Computed values

Within PET-OMat-S (machine-learned potential), RuFe3Sn4 (space group R3) is found to have a B_0 of 81 GPa.
Within SevenNet-l3i5 (machine-learned potential), BaLaAlO4 (space group I4mm, #107) (remark: doubtful: it relaxed to a cell whose proportions differ from the given one's by over 8%) is found to have a VRH shear modulus G of 62.22 GPa, a Hill-averaged Young's modulus of 157.4 GPa, a C11 of 196.3 GPa, a C12 of 100.3 GPa, a C13 of 78.56 GPa and a C33 of 130.1 GPa.
Within PBEsol, Mg2ZnO3 (space group P-3m1, #164) ((0001) biaxial strain, ε = +0.75%) is found to have an E_strain of 1.082 meV/atom and a direction-averaged in-plane stress σ_ip (positive for tension) of 2.706 GPa.
Within PBE+U, RbCo2F5 (space group Imma, #74) is found to have a magnetic moment of 0.00 Bohr magnetons per atom.
NiZnO2 (space group Cm, #8) was studied in PBEsol, where its V/N equals 11.2 Å³/atom.
A 2D sheet of ordered MoS0.5Se1.5 (uniaxial ε = +2% along the shortest lattice translation) was studied in Stillinger-Weber (force field) (remark: without LO-TO splitting), where its highest optical phonon frequency at Γ equals 469 cm^-1.
Within PBEsol+D3, K4Na4SiGe3As8 (space group C2) (-1.2% biaxial strain in the (001) plane) is found to have a calculated band gap E_g of 0.67 eV.
Within r2SCAN, ordered GaP0.5As0.25Sb0.25 (space group Amm2, #38) is found to have a V/N of 22.9 Å³/atom.
ScGaAl2Se6 (space group R3, #146) was studied in MACE-MPA-0 (machine-learned potential) (remark: without LO-TO splitting), where its highest optical phonon frequency at Γ equals 270 cm^-1.
Within r²SCAN+rVV10, SrSnTi2O6 (space group P4/mmm) is found to have a calculated band gap E_g of 1.77 eV.
SiGe (space group P63/mmc) was studied in PBE, where its V/N equals 18.3 Å³/atom.
Fe2PtNi5 (space group P4/mmm) was studied in SevenNet-l3i5 (machine-learned potential), where its lowest zone-centre optic mode frequency (negative when imaginary) equals 88.12 cm^-1.
Sn5O6 (space group P21/c, #14) (+3.6% strain along [001], no Poisson relaxation) was studied in vdW-DF-cx (remark: doubtful), where its hole conductivity effective mass (directional harmonic mean) equals 0.798 m0.
Sr2HfGeO6 (space group Fm-3m, #225) was studied in PBEsol+U, where its lowest zone-centre optic mode frequency (negative when imaginary) equals -103.2 cm^-1.
Measurements on AlAs (zincblende, F-43m) find a smallest direct gap of 2.95 eV (300 K). Within GW (G₀W₀@PBE), wurtzite aluminium arsenide is found to have a calculated lowest direct bandgap of 2.554 eV.
Within PBE, ScNi6AsP3 (space group P-6m2, #187) is found to have a ΔH_f of -0.60 eV/atom.